First-principles data

| formula | symmetry | method | result |
|---|---|---|---|
| Pt2Ru | P4/nmm, No. 129 | r2SCAN+rVV10 | mass per unit volume 18.70 g/cm^3; formation energy with respect to competing phases 1 meV per atom; cohesive energy Ec 6.34 eV/atom; electronic DOS g(EF) 1.09 per eV per atom |
| Ca2Na5N | R-3m, No. 166 | r2SCAN+rVV10 | mass per unit volume 1.39 g/cm^3; formation energy with respect to competing phases 8 meV per atom; cohesive energy Ec 2.20 eV/atom; electronic DOS g(EF) 0.39 per eV per atom |
| BeLiN | P4/nmm, No. 129 | vdW-DF3-opt2 | mass per unit volume 2.34 g/cm^3; formation energy with respect to competing phases -81 meV per atom |
| ScYRb2S4 | R-3m, No. 166 | r²SCAN | mass per unit volume 3.47 g/cm^3; formation energy with respect to competing phases 13 meV per atom; cohesive energy Ec 4.75 eV/atom |